1. LaYFe2CSi2 (space group Cm): r2SCAN meta-GGA average volume per atom 16.5 Å³/atom